Within a mean-field microkinetic model on rev-vdW-DF2 (worse than guessing on published processes), Ir growth on Ir(100) by thermal ALD with alternating pulses of Ir(C2H4)2(acac) and O2 (doses: 10 Pa for 2 s then 100 Pa for 10 s, with 5 s purges, acac: acetylacetonate) (remark: this model missed its lab check; the precursor already loosens a ligand as it lands; the model has no sink for the precursor's carbon, so any that stays limits growth; etching; that may be false, as this functional puts deposition too far uphill; the outcome rests on a by-product's vapour pressure, which is very unsure; etching may be this functional's error) is found to have a net areal density of Ir atoms added per cycle at 400 °C of -5.1 atoms/nm².